* Ba2IrPtO6 (Fm-3m): r²SCAN cell length a 8.139 Å, density ρ 9.338 g/cm³, ⟨d_NN⟩ 2.193 Å
* C30H36Br2N2O4 (P-1), at 1 GPa: r²SCAN+D3(BJ) calculated band gap 1.67 eV
* TiBiO3 (Pm-3m): SCAN calculated band gap 0.00 eV
* SrAu3Ga2 (P6/mmm): PET-OMat-S (machine-learned potential) lowest zone-center optical phonon frequency (negative if imaginary) 11.60 cm⁻¹
* GeC (P63/mmc): GW (G0W0@HSE06) calculated lowest direct bandgap 1.192 eV
* TlAuSe (P4/nmm): optB88-vdW (remark: doubtful: it relaxed to a cell whose proportions differ from the given one's by over 8%) incompressibility 38 GPa
* GeSc2S2Te2 (Imm2), uniaxial strain ∥ [010]: +1.5%, transverse dimensions constant: r²SCAN (remark: doubtful: the gap is so narrow that the bands may be crossed or inverted) calculated lowest direct bandgap 0.654 eV
* α-TiPt, under biaxial strain of -1% in the (100) plane: r²SCAN electronic density of states near the Fermi level (within about 0.2 eV) 0.847 states/eV per atom, mean Fermi velocity ⟨v_F⟩ 3.793 10⁵ m/s, total energy per atom referenced to zero strain 3.910 meV/atom, average in-plane normal stress (+ tensile, − compressive) -3.790 GPa
* rhombohedral graphite (C) (R-3m), -2% uniaxial strain along [0001]: r²SCAN+rVV10 reflectance (589 nm) 27.72 %, refractive index at a wavelength of 589 nm 2.549, k at 589 nm 1.230, refractive index at a wavelength of 193 nm 0.832, k at 193 nm 0.651 [lab value: unstrained C (phase not stated): refractive index = 2.42 (at 589 nm, 4-coordinate polymorph)]
* TaCo3 (P63/mmc): GGA-PBEsol reflectance (589 nm) 61.46 %, refractive index at a wavelength of 589 nm 4.830, k at 589 nm 4.017, refractive index at a wavelength of 193 nm 1.182, k at 193 nm 2.738
* Rh4Zn3Sn (I4/mmm): r²SCAN+SOC V/N 14.1 Å³ per atom
* Zr6InSi (P-6m2): vdW-DF3-opt2 calculated band gap 0.00 eV